Calculated properties

| crystal | case | theory | remark | quadrupole coupling C_Q of ²H [MHz] | field-gradient asymmetry η |
|---|---|---|---|---|---|
| amorphous oxide with a metal composition of In:Ga:Zn = 1:4:1 | H atom (neighbours Zn at 1.71 Å (which has 3 O), Zn at 1.79 Å (4 O), In at 2.32 Å (5 O); nearest O at 2.61 and 2.64 Å) at an O vacancy holding one H (charge +1; as H on metal; the missing O was bonded to 1 In, 1 Ga and 2 Zn; nearest metals Zn at 1.9 Å, Zn at 1.9 Å, In at 2.2 Å, Ga at 2.5 Å and Ga at 3.6 Å) | DFT-r2SCAN | such values missed their lab check, which had only other elements; a learned potential made the glass | -0.038 | 0.40 |